Calculated properties

HSE run on β-silicon nitride [P63/m], interstitial N (N_{i}), charge 0, spin 1/2, about Cs symmetry, nucleus: Si with 4 N at 1.72 to 1.74 Å, 4.25 Å from the atom with the most spin, mean of 2 alike (remark: the isotropic part lacks core polarization) finished: isotropic ²⁹Si hyperfine coupling a = -5.98 MHz, axial ²⁹Si hyperfine coupling b (A∥ = a + 2b) = -0.71 MHz
DD-PBE0 on HSE06 geometries run on diamond cubic silicon [Fd-3m], Ga-B pair (GaSi–BSi), charge -1, spin 1/2, about C3v symmetry, nucleus: Si with 4 Si at 2.36 to 2.37 Å, 5.77 Å from the atom with the most spin, mean of 3 alike (remark: probably depends on the cell's size; the isotropic part lacks core polarization) finished: isotropic ²⁹Si hyperfine coupling a = -2.21 MHz, axial ²⁹Si hyperfine coupling b (A∥ = a + 2b) = -1.35 MHz
PBEsol on HSE06 geometries run on 4H-silicon carbide [P63mc], vacancy-Ti pair (VSi–TiSi), 4H polytype, charge -3, spin 1/2, on the hexagonal site of Si and the quasi-cubic site of Si, about C1 symmetry, nucleus: Si with 4 C at 1.83 to 1.91 Å, 1.83 Å from the atom with the most spin, the higher in isotropic coupling's size of 2 such (remark: the isotropic part lacks core polarization) finished: isotropic ²⁹Si hyperfine coupling a = 22.5 MHz, axial ²⁹Si hyperfine coupling b (A∥ = a + 2b) = 0.42 MHz
HSE run on zinc-blende SiGe, vacancy-P pair (VSi–PSi), an ordered alloy, charge 0, spin 1/2, about C1 symmetry, nucleus: Si with 4 Ge at 2.39 to 2.42 Å, 5.91 Å from the atom with the most spin (remark: the ground state is unsure; the isotropic part lacks core polarization) finished: isotropic ²⁹Si hyperfine coupling a = -15.9 MHz, axial ²⁹Si hyperfine coupling b (A∥ = a + 2b) = -4.12 MHz
DD-PBE0 on HSE06 geometries run on alpha-quartz SiO2 [P3221], Mg on Si's site next to a vacancy of O, charge -1, spin 1/2, about C1 symmetry, nucleus: Si with 3 O at 1.61 to 1.62 Å, with the most spin (remark: the isotropic part lacks core polarization) finished: isotropic ²⁹Si hyperfine coupling a = -1010 MHz, axial ²⁹Si hyperfine coupling b (A∥ = a + 2b) = -55.9 MHz